DFT results

compound, symmetry, case, method, remark, result
"(111)-oriented CoSi₂ with a bare surface ending in the atomic planes Si, Co, Si", -, "O atom (bonded to C and Si, and to Si of the surface; one of 3 alike) of intact adsorbed Si(OEt)4, coverage 0.91 per nm²", r2SCAN ΔSCF on r2SCAN+rVV10 geometries, not checked against measurements, "core-level O 1s binding-energy shift (relative to O bonded to C and Si in gaseous Si(OEt)4, after adding the adsorbate-free surface's work function) 0.40 eV; initial-state part of the O 1s shift (relative to O bonded to C and Si in gaseous Si(OEt)4, after adding the adsorbate-free surface's work function) 3.19 eV; final-state (screening) part of the O 1s shift (relative to O bonded to C and Si in gaseous Si(OEt)4, after adding the adsorbate-free surface's work function) -2.79 eV"
boron nitride (BN), F4̄3m, "in tension along [110], other stresses relaxed", r2SCAN meta-GGA, past the first instability in r2SCAN, interatomic distance of the most elongated B-N neighbor pair at 15% strain in tension 1.724 Å; interatomic distance of the most elongated B-N neighbor pair at 17.5% strain in tension 1.754 Å; interatomic distance of the most elongated B-N neighbor pair at 20% strain in tension 1.785 Å; interatomic distance of the most elongated B-N neighbor pair at 22.5% strain in tension 1.819 Å; interatomic distance of the most elongated B-N neighbor pair at 25% strain in tension 1.852 Å; interatomic distance of the most elongated B-N neighbor pair at 27.5% strain in tension 1.888 Å
inward diffusion of H at the Ru(10-10) surface, -, "1.4 H atoms/nm², from its most stable site on the surface to that up to 2.15 Å deep, no tunneling", RPBE + harmonic transition-state theory on rescaled rev-vdW-DF2 geometries and vibrations, -, log10 of the rate coefficient in 1/s at 200 °C 0.3; log10 of the rate coefficient in 1/s at 300 °C 2.5; log10 of the rate coefficient in 1/s at 400 °C 4.0
complex of added fluorine and a trivalent carbon center (back-bonded to three Si) near the interface in SiO₂-covered polar-face 4H-SiC, -, "0.9 Å into the 4H-SiC from interface 2, the C face, (000-1), of 4H-SiC against SiO2", HISS, "one site in one model; the site was built around H, so may be tight; a lower structure may be missing; not checked against measurements", "ΔE_r for passivation at E_F = (E_c + E_v)/2 of 4H-SiC (atoms exchanged with F₂ molecules, negative = exothermic) -2.70 eV; passivation reaction energy (negative if exothermic) from HF, releasing 1/2 H2 (Fermi level at mid-gap of 4H-SiC) 0.34 eV"
amorphous phase of InGaZnO₄ (270 K/ps quench), -, "O atom (bonded to 2 In and 1 Ga; 3.13 Å from the defect) at an O vacancy (charge 0; the missing O was bonded to 2 In and 1 Ga; nearest metals Ga at 1.7 Å, In at 2.0 Å, In at 2.5 Å, Zn at 2.9 Å and In at 3.0 Å)", r2SCAN meta-GGA, such values missed their lab check; a learned potential made the glass, ¹⁷O C_Q 4.45 MHz; EFG asymmetry parameter η 0.57
polar o-phase of Hf₀.₅Zr₀.₅O₂ (Pca2₁), -, "(111) film at +2% biaxial strain, one quasi-random Hf16Zr16O64 cell", DFT (PBEsol), not checked against measurements, "tr(ε^S)/3 (static, relative) 26.9; static dielectric constant perpendicular to the film plane at constant strain 25.2; orientationally averaged ε_∞ 5.32; static relative permittivity ε_r along the long axis a at constant strain 22.6; ε_b at fixed strain (static) 29.8; static k value along the polar c axis at fixed strain 28.1"
the gas-phase dissociative electron attachment e⁻ + SiH3 → SiH2 + H⁻, -, -, r2SCAN-D4//ωB97X-D3(BJ), not checked against measurements, thermodynamic threshold (T = 0 K) 2.54 eV
gas-phase dissociative electron attachment e⁻ + MgEt(OH) → Mg(OH)⁻ + C2H5, -, -, B2GP-PLYP-D3(BJ)//ωB97X-D3(BJ), not checked against measurements, thermodynamic threshold (T = 0 K) 1.30 eV
CHC adlayer on Al-terminated Al₃Ta(110), -, 1.4 nm² cell, rev-vdW-DF2, the surface itself rearranges; lies above a mixture of thinner and denser layers in rev-vdW-DF2, surface work function at 5.7 adsorbates/nm² 3.39 eV
gaseous GaHCl2⁻, -, "doublet, anion of: dichlorohydridogallium", ωB97X-D3(BJ), -, harmonic frequency 1 of 6 (lowest to highest) 116 cm^-1; harmonic frequency 2 of 6 (lowest to highest) 313 cm^-1; harmonic frequency 3 of 6 (lowest to highest) 314 cm^-1; harmonic frequency 4 of 6 (lowest to highest) 532 cm^-1; harmonic frequency 5 of 6 (lowest to highest) 561 cm^-1; harmonic frequency 6 of 6 (lowest to highest) 1744 cm^-1
the gas-phase dissociation GeMe3(SiCl3) → GeMe3 + SiCl3, -, -, r2SCAN-D4//ωB97X-D3(BJ), not checked against measurements, bond dissociation energy (BDE) at 0 K 3.12 eV
gas-phase dissociation Ir(Me-amd)(CO)⁻ (rearranged) → Ir(CO) + Me-amd⁻, -, "Me-amd: N,N'-dimethylacetamidinato", ωB97M-V//ωB97X-D3(BJ), not checked against measurements, dissociation energy D_0 3.08 eV
gaseous SiMe(OH)⁺, -, "doublet, cation of: hydroxo(methyl)silicon", ωB97X-D3(BJ), -, zero-point vibrational energy 1.358 eV; lowest normal-mode frequency (harmonic) 55 cm^-1; highest ν_harm 3847 cm^-1
wurtzite GaN with 33.3% Gd on the cation sublattice, -, "stress-free, one quasi-random Ga32Gd16N48 cell, single domain", DFT-LDA, not checked against measurements, stiffness matrix element C11 229 GPa; stiffness matrix element C12 126 GPa; stiffness matrix element C13 121 GPa; stiffness matrix element C33 224 GPa; stiffness matrix element C44 57 GPa
gas-phase reaction Si(CH3)3(OCH3) + Si(O)(OSiH3)3 → Si(CH3)3(OCH2) + Si(OH)(OSiH3)3, -, "second reactant: a molecular model of a non-bridging oxygen, which is an Si-O radical; surface modeled: silica", collision theory for hard spheres 5 Å across, "not checked against measurements; no saddle was found, and the real rate may be far lower", log10 of an upper limit on the rate constant (cm³ molecule⁻¹ s⁻¹) at 100 °C in the high-pressure limit -9.6; log10 of an upper limit on the rate constant (cm³ molecule⁻¹ s⁻¹) at 200 °C in the high-pressure limit -9.5; log10 of an upper limit on the rate constant (cm³ molecule⁻¹ s⁻¹) at 300 °C in the high-pressure limit -9.5; log10 of an upper limit on the rate constant (cm³ molecule⁻¹ s⁻¹) at 400 °C in the high-pressure limit -9.4
tetragonal polymorph of HfO₂ (P42/nmc) with 6.25% of its cation sites taken by Ba and 6.25% by Mo, -, "stress-free, one quasi-random Hf28Ba2Mo2O64 cell", r2SCAN+rVV10, "not checked against measurements; the tetragonal cell is distorted, and is tetragonal only on average", bulk modulus K (VRH) 193 GPa; shear modulus (Voigt–Reuss–Hill average) 49 GPa
zinc-blende boron arsenide, -, "Nᵢ center, charge -1, no free-carrier scattering, 1e20 defects/cm³", r2SCAN + T-matrix and Boltzmann transport, "this method missed its lab check on dopants that give free carriers; rough, as an atom is too loosely held to be harmonic", phonon thermal conductivity k_ph at 300 K for a Casimir length of 20 nm 19.9 W/(m K); phonon thermal conductivity k_ph at 300 K for a Casimir length of 100 nm 57.7 W/(m K); phonon thermal conductivity k_ph at 300 K for a Casimir length of 1000 nm 126 W/(m K)
carbon (C), Fd3̄m, "Asᵢ center, charge +2, 1 unpaired electron, no free-carrier scattering", r2SCAN + T-matrix and Boltzmann transport, this method missed its lab check on dopants that give free carriers; leaves out scattering by the defect's spin or reorientation, "phonon thermal conductivity at 300 K and a defect density of 1 × 10¹⁷ cm⁻³ 2300 W/(m K); lattice thermal conductivity κ_L (300 K, 1e18 defects/cm³) 2050 W/(m K); lattice heat conductivity for 1 × 10¹⁹ defects per cubic centimeter at 300 K 1200 W/(m K); lattice heat conductivity for 1 × 10²⁰ defects per cubic centimetre at 300 K 382 W/(m K)"
amorphous SiO2 with 4.1 OH per nm², -, "reaction O-H* + MoCl5 → O-MoCl4* + HCl at a full inhibitor layer of methanesulfonic acid (bound by MeSO3H + OH* → CH3SO3* + H2O; 3.4 per nm²), 1.45 nm² cell", r2SCAN+rVV10, not checked against measurements; a higher saddle may lie on the way; one patch of a glass that a learned potential made; the slab has a lower form, "transition-state energy relative to the separated reactants 1.93 eV; activation barrier relative to the adsorbed state 2.70 eV; ΔE_TS = E_TS(with inhibitor) − E_TS(without inhibitor), best site on each surface 2.34 eV"
reaction Ti(CH3CH(CH2)CH3)Br3* + H* → TiBr3* + CH3CH(CH3)CH3* on Al-terminated γ-TiAl(110), -, -, harmonic transition-state theory on r2SCAN+rVV10//rev-vdW-DF2, the same calculation in rev-vdW-DF2 missed its lab check on barriers; the energy of spin polarization is rev-vdW-DF2's; a much lower path may exist; the slab's lower magnetic state isn't used, "lg(k_rev/s⁻¹) at 300 °C, site-normalised, unit coverages 0.9"
reaction Ni(iPr-dad)2(g) + 2/3 Si3H8(g) → NiSi2(s) + 4 CH3C(CH2)NH2(g) + 2 C2H4(g) + 2/3 H2(g), -, "iPr-dad: 1,4-diisopropyl-1,4-diazabutadiene", optB88-vdW//rev-vdW-DF2, "this method missed its lab check, putting depositions too far uphill", "reaction energy without zero-point or thermal corrections 0.85 eV; free energy change of the reaction at 200 °C, 1 bar of each gas -3.19 eV; free energy change of the reaction at 300 °C, 1 bar of each gas -4.03 eV; free energy change of the reaction at 400 °C, 1 bar of each gas -4.86 eV"
gaseous BH(CO)⁺, -, cation of: carbonylhydridoboron, ωB97M-V//ωB97X-D3(BJ), -, spin degeneracy of the electronic ground state 2
gaseous PhPO3H2, -, name: phenylphosphonic acid, ωB97M-V//ωB97X-D3(BJ), -, C 2p component of the MO emptied upon vertical ionization 98 %; hole-orbital RMS radius (vertical ionisation) 1.8 Å
gaseous Sc(acac)3, -, "10 Pa in 100 Pa of N2, acac: acetylacetonate", unimolecular rate theory on ωB97M(2)//PBE0-D3(BJ), the same calculation in ωB97M-V missed its lab check on main-group rates, "log k upper limit (base 10, k in s⁻¹) for total one-step unimolecular decomposition at 100 °C -21.9; log k upper limit (base 10, k in s⁻¹) for total one-step unimolecular decomposition at 200 °C -13.0; log k upper limit (base 10, k in s⁻¹) for total one-step unimolecular decomposition at 300 °C -7.3; log k upper limit (base 10, k in s⁻¹) for total one-step unimolecular decomposition at 400 °C -3.2; temperature at which the maximum estimate of the total one-step unimolecular dissociation rate reaches 0.01 s⁻¹ 435 °C"
"amorphous Si₄₄O₆₆ (SiOₓ, x = 1.5)", -, "reaction Si-Si + HF → Si-F + H-Si of one molecule with one Si-Si bond, at one 2.32 Å bond picked as typical, with the attacked Si bonded to 3 O and 1 Si, and the leaving Si to 2 O and 2 Si at angles of 97°, 109° and 130° to the bond", rev-vdW-DF2 on r2SCAN+rVV10 geometries, "barely checked against measurements; the glass is a bond-switching model; other bonds change too; probably about 0.2 eV too low, to judge by coupled cluster on molecules; the highest of 2 saddles; leaves out any barrier to the bond's final parting; a higher saddle may lie on the way", reaction barrier measured from the free molecule and the empty glass 1.22 eV; transition-state energy above the molecule's lowest state beside the bond 1.22 eV
*CH₃O → *HCHO + *H over Ni(111), -, -, harmonic transition-state theory on RPBE//rev-vdW-DF2, -, "lg(k_fwd/s⁻¹) at 200 °C 3.8; lg(k_fwd/s⁻¹) at 300 °C 5.4; lg(k_fwd/s⁻¹) at 400 °C 6.5; lg(k_rev/s⁻¹) at 300 °C, site-normalised, unit coverages 8.1"
an isolated pair of neutral Li and Ga atoms, -, "lowest electronic state found, spin-unrestricted", scalar-relativistic r2SCAN, -, mean-square total spin ⟨S²⟩ at a distance of 0.7 Å 2.02; mean-square total spin ⟨S²⟩ at a distance of 0.8 Å 2.02; mean-square total spin ⟨S²⟩ at a distance of 0.9 Å 2.02; mean-square total spin ⟨S²⟩ at a distance of 1 Å 2.02; mean-square total spin ⟨S²⟩ at a distance of 1.1 Å 2.02; mean-square total spin ⟨S²⟩ at a distance of 1.2 Å 2.02
amorphous In-Ga-Zn-O (In:Ga:Zn = 1:3:6), -, "12 O atoms (those within 4 Å of the defect) at an O vacancy (charge +2; the missing O was bonded to 1 Ga and 3 Zn; nearest metals Zn at 1.9 Å, Zn at 2.4 Å, Ga at 2.8 Å, Zn at 3.0 Å and Zn at 3.1 Å)", r2SCAN meta-GGA, "not checked against measurements; a learned potential made the glass; without the cell's charged background, about 0.2 eV higher per unit of positive charge", "mean O 1s ΔBE (initial state, same atoms, defective minus defect-free) 0.15 eV"
the gas-phase dissociative electron attachment e⁻ + CH2FCH2 → C2H4 + F⁻, -, parent molecule: 2-fluoroethyl radical, B2GP-PLYP-D3(BJ)//ωB97X-D3(BJ), not checked against measurements, thermodynamic threshold (T = 0 K) -1.37 eV
Si-rich a-SiN:H with 13 at.% H (Si₅₂N₅₆H₁₆ model), -, "reaction Si-N + H2O → Si-OH + H-N of one molecule with one Si-N bond, at one 1.75 Å bond picked as typical, with the attacked Si bonded to 1 H and 3 N, and the leaving N to 3 Si at angles of 108° and 125° to the bond", r2SCAN on r2SCAN+rVV10 geometries, not checked against measurements; the glass is a bond-switching model; other bonds change too, energy of the molecular precursor state relative to the gas-phase molecule plus the empty glass -0.39 eV
bare Cu(111), -, "tricarbonyl(2,3-dimethylbutadiene)ruthenium adsorbed on a full inhibitor layer of acetic acid (bound by AcOH → C2H3O2* + ½ H2; 6.7 per nm²), 1.48 nm² cell, gas at 10 Pa", transition-state theory on rev-vdW-DF2//r2SCAN+rVV10, not checked against measurements; with estimated vibrations, "base-10 logarithm of the equilibrium fractional coverage of the intact adsorbate at 250 °C, without reactions -11.8"
intermediate in the aqueous cleavage of the Si-B bond of Si(OH)3-BH3⁻ (a cluster model of boron-doped silicon) by OH⁻, -, "3 further explicit waters, etchant at 1 mol/L, dissociative path; at this point: with the bond broken and nothing in its place", B3LYP-D4/C-PCM, continuum solvation is poor at so high a charge, length of the Si–B bond to the leaving group 2.726 Å